formula & symmetry & functional & result \\
\hline
Li$_4$Y$_3$LuPt$_4$Ge$_4$ & P$\bar{4}$3m, #215 & HSE06 & D$_{calc}$ 9.446 g/cm³; mean distance to the closest neighbouring atom 2.786 Å; a-axis lattice constant 6.470 Å; mean interatomic distance between lutetium and its 8 nearest neighbouring atoms 2.772 Å; mean interatomic distance between yttrium and its 8 nearest neighbouring atoms 2.811 Å \\
Ti3Ir2NiSi3 & P-62m & r²SCAN & D$_{calc}$ 8.952 g/cm³; mean distance to the closest neighbouring atom 2.509 Å; a-axis lattice constant 7.028 Å; c lattice constant 2.910 Å; mean interatomic distance between silicon and its 12 nearest neighbouring atoms 2.713 Å \\
Pt$_2$Co$_4$Ni$_3$IrAl$_{10}$ & Cm, #8 & PBEsol & D$_{calc}$ 8.532 g/cm³; mean distance to the closest neighbouring atom 2.452 Å; a-axis lattice constant 16.98 Å; length of lattice vector b 4.119 Å; c lattice constant 7.100 Å; lattice parameter β (conventional cell) 97.63 deg \\
Hf$_{11}$ZrFe$_2$Ni$_2$ & Amm2, #38 & PBEsol & D$_{calc}$ 13.05 g/cm³; mean distance to the closest neighbouring atom 2.791 Å; a-axis lattice constant 6.305 Å; length of lattice vector b 6.306 Å; c lattice constant 14.61 Å; mean interatomic distance between hafnium and its 4 nearest neighbouring atoms 2.806 Å \\
Sc$_6$Pb$_2$S & P$\bar{3}$m1, #164 & r²SCAN & D$_{calc}$ 5.851 g/cm³; mean distance to the closest neighbouring atom 2.639 Å; a-axis lattice constant 6.558 Å; c lattice constant 5.457 Å; mean interatomic distance between lead and its 12 nearest neighbouring atoms 3.270 Å \\
CsRb$_3$Sn$_4$Bi$_4$ & Cm, #8 & r²SCAN & D$_{calc}$ 5.610 g/cm³; mean distance to the closest neighbouring atom 3.264 Å; a-axis lattice constant 28.83 Å; length of lattice vector b 4.588 Å; c lattice constant 7.911 Å; lattice parameter β (conventional cell) 105.9 deg \\
ordered Al$_{1.5}$Ga$_{0.5}$Te$_5$ & Cm, #8 & r²SCAN+rVV10 & D$_{calc}$ 5.155 g/cm³; mean distance to the closest neighbouring atom 2.669 Å; a-axis lattice constant 16.05 Å; length of lattice vector b 4.171 Å; c lattice constant 13.73 Å; lattice parameter β (conventional cell) 90.37 deg \\
K$_4$Cd$_2$PbSn & Amm2, #38 & PBEsol & D$_{calc}$ 3.974 g/cm³; mean distance to the closest neighbouring atom 3.247 Å; a-axis lattice constant 6.386 Å; length of lattice vector b 10.86 Å; c lattice constant 8.522 Å; mean interatomic distance between cadmium and its 2 nearest neighbouring atoms 2.811 Å \\
Zr$_2$WCrMo$_2$ & C2/m, #12 & r²SCAN & D$_{calc}$ 9.638 g/cm³; mean distance to the closest neighbouring atom 2.771 Å; a-axis lattice constant 9.039 Å; length of lattice vector b 5.328 Å; c lattice constant 5.260 Å; lattice parameter β (conventional cell) 123.9 deg \\
Ir$_4$Sb$_3$AsTe$_4$ & P1, #1 & HSE06 & D$_{calc}$ 11.16 g/cm³; mean distance to the closest neighbouring atom 2.605 Å; a-axis lattice constant 6.344 Å; length of lattice vector b 6.347 Å; c lattice constant 6.357 Å; mean interatomic distance between arsenic and its 4 nearest neighbouring atoms 2.584 Å \\
Y$_5$Sc$_3$As$_7$P & R3m, #160 & r²SCAN & D$_{calc}$ 5.128 g/cm³; mean distance to the closest neighbouring atom 2.806 Å; a-axis lattice constant 8.043 Å; c lattice constant 19.68 Å; mean interatomic distance between arsenic and its 6 nearest neighbouring atoms 2.847 Å; mean interatomic distance between phosphorus and its 6 nearest neighbouring atoms 2.818 Å \\
EuZnCuGa$_2$ & I2$_1$2$_1$2$_1$, #24 & PBEsol & D$_{calc}$ 7.780 g/cm³; mean distance to the closest neighbouring atom 2.588 Å; a-axis lattice constant 5.903 Å; length of lattice vector b 5.911 Å; c lattice constant 20.57 Å; mean interatomic distance between copper and its 4 nearest neighbouring atoms 2.460 Å \\
Be$_2$Si$_2$AsP$_3$ & C2, #5 & HSE06 & D$_{calc}$ 2.936 g/cm³; mean distance to the closest neighbouring atom 2.198 Å; a-axis lattice constant 11.50 Å; length of lattice vector b 5.156 Å; c lattice constant 5.161 Å; lattice parameter β (conventional cell) 116.5 deg \\
Fe$_2$Co$_5$Ni$_2$Pd$_3$ & C2/m, #12 & PBEsol & D$_{calc}$ 9.934 g/cm³; mean distance to the closest neighbouring atom 2.455 Å; a-axis lattice constant 10.78 Å; length of lattice vector b 3.651 Å; c lattice constant 8.003 Å; lattice parameter β (conventional cell) 116.5 deg \\
Ba3SiS3O2 & Cmm2 & HSE06 & D$_{calc}$ 4.086 g/cm³; mean distance to the closest neighbouring atom 2.304 Å; a-axis lattice constant 8.327 Å; length of lattice vector b 9.229 Å; c lattice constant 6.010 Å; mean nearest-neighbor distance d$_{NN}$(O) 1.625 Å \\
In$_4$Sn$_2$GaBi & P$\bar{4}$m2, #115 & PBEsol & D$_{calc}$ 7.869 g/cm³; mean distance to the closest neighbouring atom 3.190 Å; a-axis lattice constant 5.100 Å; c lattice constant 7.913 Å; mean interatomic distance between indium and its 12 nearest neighbouring atoms 3.355 Å; mean interatomic distance between tin and its 12 nearest neighbouring atoms 3.355 Å \\
TaVMo$_2$S$_6$Se$_2$ & Pm, #6 & r²SCAN+D3(BJ) & D$_{calc}$ 5.700 g/cm³; mean distance to the closest neighbouring atom 2.423 Å; a-axis lattice constant 5.629 Å; length of lattice vector b 3.254 Å; c lattice constant 12.45 Å; lattice parameter β (conventional cell) 98.64 deg \\
Li$_4$Ga$_4$S$_4$Te$_3$Se & P1, #1 & HSE06 & D$_{calc}$ 3.900 g/cm³; mean distance to the closest neighbouring atom 2.401 Å; a-axis lattice constant 6.844 Å; length of lattice vector b 6.907 Å; c lattice constant 8.363 Å; mean interatomic distance between tellurium and its 4 nearest neighbouring atoms 2.677 Å \\
HfTiSnS6 & Cm & r²SCAN+D3(BJ) & D$_{calc}$ 4.579 g/cm³; mean distance to the closest neighbouring atom 2.469 Å; a-axis lattice constant 13.18 Å; length of lattice vector b 3.565 Å; c lattice constant 8.614 Å; lattice parameter β (conventional cell) 105.6 deg \\
MgAg$_2$Zn$_6$ & C2/m, #12 & PBEsol & D$_{calc}$ 7.753 g/cm³; mean distance to the closest neighbouring atom 2.666 Å; a-axis lattice constant 8.784 Å; length of lattice vector b 3.926 Å; c lattice constant 8.241 Å; lattice parameter β (conventional cell) 107.7 deg \\
WSeO$_6$ & R$\bar{3}$, #148 & r²SCAN & D$_{calc}$ 6.870 g/cm³; mean distance to the closest neighbouring atom 1.795 Å; mean interatomic distance between tungsten and its 6 nearest neighbouring atoms 1.907 Å; mean interatomic distance between selenium and its 6 nearest neighbouring atoms 1.779 Å \\
VFeCo$_4$B$_8$ & C2/m, #12 & r²SCAN & D$_{calc}$ 6.637 g/cm³; mean distance to the closest neighbouring atom 1.903 Å; a-axis lattice constant 4.186 Å; length of lattice vector b 12.26 Å; c lattice constant 4.184 Å; lattice parameter β (conventional cell) 90.21 deg \\
YScAgHg3 & P1 & PBEsol & D$_{calc}$ 10.72 g/cm³ \\
La4Co2PdAuC2 & I4/mmm & r²SCAN & D$_{calc}$ 8.048 g/cm³; mean distance to the closest neighbouring atom 2.437 Å; a-axis lattice constant 7.562 Å; c lattice constant 7.222 Å; mean interatomic distance between palladium and its 22 nearest neighbouring atoms 3.713 Å; mean interatomic distance between gold and its 22 nearest neighbouring atoms 3.713 Å \\